Calculations on a ferromagnetic Ni(100) slab with one P-for-Ni substitution 3.4 Å below the surface with rev-vdW-DF2 yield a height of P above the clean surface's top atoms of -3.48 Å, a displacement of P from the lattice site of 0.03 Å, a distance from P to the nearest Ni of 2.44 Å, a Bader charge of P of -0.24 e, a change in the slab's magnetic moment of -2.5 μB and a largest displacement of a host atom of 0.02 Å.
With CCSD(T)//ωB97X-D3(BJ), we obtain for the polar dissociation of an isolated AlBr₃ molecule to AlBr₂⁺ and Br⁻ by electron impact (remark: not checked against measurements) a thermochemical threshold energy at 0 K of 8.48 eV.
With r²SCAN ΔSCF on r²SCAN+rVV10 geometries, we obtain for a C atom (in C12H29HfN3; bonded to 3 H and C; one of 6 alike) of the adsorbed product of the step O-Hf(NEt2)3* + H → O-Hf(NEt2)2(NEtCHMe)* + H2 (earlier: Hf(NEt2)4 binds at O-H and loses NEt2 as HNEt2) on (101) face of alpha-cristobalite SiO₂ carrying 4.9 hydroxyls per square nanometre as single silanols (θ = 0.61 nm⁻²) (remark: not checked against measurements; the product may have lower forms) a core-level C 1s binding-energy shift (relative to C bonded to 3 H and C in gaseous Hf(NEt2)4) of -0.06 eV, an initial-state part of the C 1s shift (relative to C bonded to 3 H and C in gaseous Hf(NEt2)4) of 0.54 eV and a final-state (screening) part of the C 1s shift (relative to C bonded to 3 H and C in gaseous Hf(NEt2)4) of -0.60 eV.
With HSE06 ΔSCF on r²SCAN+rVV10 geometries, we obtain for a surface O atom (bonded to Al, and to Si of the adsorbate; 0.1 Å below the adsorbate-free surface's top heavy atom) beside the adsorbed product of the step O-H* + SiMe3(NMe2) → O-SiMe3* + HNMe2 on OH-terminated amorphous Al₂O₃ (7.2 OH nm⁻²) (θ = 0.90 nm⁻²) (remark: its lab check passed, but had no case like this; one small patch, and a learned potential made the glass; the surface is metastable, as it has a lower form; the product may have lower forms) a core-level O 1s binding energy (from the vacuum level of the adsorbate-free surface, calibrated to one measured line) of 535.36 eV and a core-level O 1s binding-energy shift (relative to the substrate's own line) of -0.63 eV.
With PBE0-D3(BJ)//ωB97X-D3(BJ), we obtain for the gas-phase dissociative electron attachment e⁻ + ZnMeI → ZnI⁻ + CH3 (remark: not checked against measurements) a thermochemical threshold energy at 0 K of 0.72 eV.
Calculations on zinc blende AlN with B on 25% of the cation sites (stress-free, one quasi-random Al36B12N48 cell) with HSE06 on r²SCAN+rVV10 geometries (remark: this method missed its lab check) yield a theoretical band gap (counting any defect levels) of 4.32 eV.
With r²SCAN+rVV10, we obtain for a freestanding ZrO₂ membrane with (111) faces and 5 cation layers, derived from the monoclinic P21/c polymorph (4 × (O → NH) per face per cell, cell area 49 Å²) (remark: not checked against measurements) a surface energy (mean of both faces, relative to the crystal and free NH3 and H2O at 0 K) of 3.02 J/m², an energy relative to the bulk monoclinic (P21/c) phase and free NH3 and H2O at 0 K of 930.4 meV per cation and an energy change from the bare film (per O replaced by NH, taking up NH3 and giving off H2O, negative if favorable) of 1.120 eV.
Calculations on an Al dangling bond bonded to three N, close to the interface of Si₃N₄ on polar Al₀.₂₅Ga₀.₇₅N faces (Al₀.₂₅Ga₀.₇₅N side of interface 1 with Si₃N₄ (Al₀.₂₅Ga₀.₇₅N(0001), metal polarity), distance 0.7 Å) with HISS (remark: one site in one model; shallow levels aren't counted) yield a stable charge with the Fermi level at the VBM of Al0.25Ga0.75N of 1 e and a stable charge with the Fermi level at the CBM of Al0.25Ga0.75N of 0.00 e.
Calculations on the aqueous cleavage of the Si-O bond of Si(OSi(OH)3)(OH)2-OSi(OH)3 (a cluster model of SiO2) by HF (3 further explicit waters, etchant at 1 mol/L, associative path) with r²SCAN-D4/SMD//B3LYP-D4 (remark: this method missed its lab check) yield a Gibbs energy barrier at 25 °C (largest rise from the reactants or any minimum reached first) of 45.7 kJ/mol and a log10 of the Eyring rate per bond in s⁻¹ (25 °C, 1 mol/L of etchant) of 4.8.
Calculations on a shorted capacitor of wurtzite AlN (0001) between Al-ended CoAl(001) electrodes (8 cation planes thick, CsCl-type CoAl strained to fit the film, abrupt single-domain model) with r²SCAN+rVV10 (remark: the same calculation in HSE06 missed its lab check) yield an electron barrier (interface that the polarization points away from) of 1.74 eV, an electron barrier (interface that the polarization points toward) of 2.91 eV, a hole barrier (interface that the polarization points away from) of 3.21 eV and a hole barrier (interface that the polarization points toward) of 2.04 eV.
With r²SCAN+rVV10, we obtain for the reaction Si-O + H2O → Si-OH + H-O of one molecule with one Si-O bond in amorphous MgSiO3 (at one 1.61 Å bond picked as typical, with the attacked Si bonded to 4 O, and the leaving O to 1 Si and 3 Mg at angles of 82°, 99° and 113° to the bond, in the product) (remark: a learned potential made the glass; other bonds change too; the attacked bond doesn't fully break) a Bader charge of the attacked Si of 3.24 e, a Bader charge of the leaving O of -1.51 e, a Bader charge of the molecule's O of -1.44 e and a Bader charge of the transferred H of 0.65 e.
Calculations on CN-covered Si-terminated CoSi₂(111) (simulation cell of 1.12 nm² in the surface plane) with optB88-vdW//rev-vdW-DF2 (remark: not checked against measurements; the surface itself rearranges; at best metastable in rev-vdW-DF2; lies above a mixture of thinner and denser layers in rev-vdW-DF2) yield a mean formation energy per adsorbate (12.6 per nm², against CH4(g), NH3(g) and H2(g)) of 3.05 eV.
Calculations on O-substitutional Sn in freestanding ML SnO with DFT-HSE06 (remark: the same atoms are lower as another defect; such sites, shapes and spins missed their lab check) yield a net spin moment (charge +2) of 2 μB, a net spin moment (charge +1) of 1 μB, a net spin moment (charge 0) of 0.0 μB, a net spin moment (charge -1) of 1 μB and a net spin moment (charge -2) of 0.0 μB.
Calculations on an O atom (bonded to 3 In; 3.97 Å from the defect) at an O vacancy holding one H (charge -1; as H on metal; the missing O was bonded to 1 In, 1 Ga and 2 Zn; nearest metals In at 1.8 Å, Zn at 2.0 Å, Zn at 2.3 Å, Ga at 2.7 Å and Ga at 3.5 Å) in amorphous oxide with a metal composition of In:Ga:Zn = 2:1:1 with LAK on r²SCAN geometries (remark: such values missed their lab check; a learned potential made the glass; it may ionize in a larger cell; metals trap two of the electrons, and in HSE06 such forms are almost never as stable as charge +1) yield a quadrupole coupling C_Q of ¹⁷O of 4.56 MHz.
Calculations on the recoil ejection of H from the surface of β-phase Si₃N₄(0001) functionalized with 6.0 NH₂ nm⁻² and 6.0 NH nm⁻² (outermost H atom with 1 H-N bond to the surface, recoil along the outward surface normal, 1.50 nm² cell, 0 K) with r²SCAN molecular dynamics (remark: not checked against measurements; from the kinematics of one elastic head-on hit from behind, so not a sputtering threshold) yield a minimum He ion energy to give the threshold recoil of 7.97 eV, a minimum Ne ion energy to give the threshold recoil of 28.3 eV, a minimum Ar ion energy to give the threshold recoil of 53.4 eV, a minimum Kr ion energy to give the threshold recoil of 109 eV, a minimum Xe ion energy to give the threshold recoil of 169 eV and a minimum electron energy to give the threshold recoil of 2.35 keV.
Calculations on the dissociation of CH₃F* into CH₃* and F* on N-terminated ε-TaN(101̄1) with harmonic transition-state theory on optB88-vdW//rev-vdW-DF2 (remark: the same calculation in rev-vdW-DF2 missed its lab check on barriers; a structure isn't fully relaxed) yield a log10 of the forward rate constant in s⁻¹ (200 °C) of 10.9, a log10 of the forward rate constant in s⁻¹ (300 °C) of 11.3, a log10 of the forward rate constant in s⁻¹ (400 °C) of 11.6, a log10 of the backward rate constant in s⁻¹ (300 °C, per site at unit coverages) of -16.1 and a log10 of the reaction probability per collision from the gas (300 °C) of 0.0.
With DFT-r2SCAN, we obtain for the Mo vacancy on Mo/Si-terminated A15 Mo3Si(211) (ideal cut, lowest-energy termination) (remark: this method missed its lab check on pure metals' adatoms; this ideal face wouldn't be stable in equilibrium) a migration barrier (across [01-1]) of 1.96 eV and an activation energy of diffusion, formation plus migration (across [01-1], stoichiometric crystal at 300 °C) of 2.52 eV.
With rev-vdW-DF2, we obtain for cyclo[CH2CH2CH2CH2CH2CH2] adsorbed on Rh(211) (remark: this method missed its lab check on binding energies) a harmonic free energy of adsorption at 10 Pa (200 °C) of 0.29 eV, a harmonic free energy of adsorption at 10 Pa (300 °C) of 0.52 eV and a harmonic free energy of adsorption at 10 Pa (400 °C) of 0.74 eV.
With harmonic transition-state theory on RPBE//rev-vdW-DF2, we obtain for the reaction CH3C(O)O* → CH2C(O)O* + H* on Ir(111) precovered with 9.7 O per nm² (1.03 nm² cell) (remark: the layer rearranges into a higher form than its reference, and a lower one may exist; the barrier may be too high, as the path starts above the reactants' lowest state; the search may have missed a lower arrangement of the layer) a log10 of the forward rate constant in s⁻¹ (200 °C) of -10.7, a log10 of the forward rate constant in s⁻¹ (300 °C) of -6.8, a log10 of the forward rate constant in s⁻¹ (400 °C) of -4.1 and a log10 of the backward rate constant in s⁻¹ (300 °C, per site at unit coverages) of 9.4.
Calculations on an O atom (bonded to 4 In at 2.12 to 2.48 Å) in amorphous In2O3 (defect-free, quenched sample 1) with r²SCAN with semicore states (remark: such values missed their lab check; a learned potential made the glass) yield a quadrupole coupling C_Q of ¹⁷O of 2.69 MHz.
Calculations on interstitial yttrium (Yᵢ) in c-silicon (charge 0, spin 3/2, about Td symmetry, nucleus: Y with 10 Si at 2.56 to 2.84 Å, part of the defect and with the most spin) with DFT-HSE06 (remark: hardly checked against measurements for such a metal; the ground state is unsure; probably depends on the cell's size; the orbital term is left out, and may be large; the isotropic part lacks core polarization) yield an isotropic ⁸⁹Y hyperfine coupling a of 0.62 MHz and an axial ⁸⁹Y hyperfine coupling b (A∥ = a + 2b) of 0.00 MHz.
With scalar-relativistic r²SCAN, we obtain for the O + Cu system (two neutral atoms in free space) (lowest electronic state found, unrestricted calculation) an expectation value of S² (0.125 Å apart) of 0.75, an expectation value of S² (0.15 Å apart) of 0.75, an expectation value of S² (0.2 Å apart) of 0.75, an expectation value of S² (0.25 Å apart) of 0.75, an expectation value of S² (0.3 Å apart) of 0.76 and an expectation value of S² (0.35 Å apart) of 0.75.
With ωB97M-V//ωB97X-D3(BJ), we obtain for gaseous IrI (name: iridium monoiodide) (remark: not checked against measurements; a ground state's spin is unsure) an adiabatic electron affinity of 1.87 eV.
Calculations on the gas-phase formation of SiCl₃CH₃ and AlH(CH₃)₂ from SiHCl₃ and Al(CH₃)₃ via ligand exchange with transition-state theory with Eckart tunneling on ωB97M-V//ωB97X-D3(BJ) (remark: not checked against measurements) yield a log10 of the reaction probability per collision (100 °C, high-pressure limit) of -17.9, a log10 of the reaction probability per collision (200 °C, high-pressure limit) of -15.4, a log10 of the reaction probability per collision (300 °C, high-pressure limit) of -13.7 and a log10 of the reaction probability per collision (400 °C, high-pressure limit) of -12.5.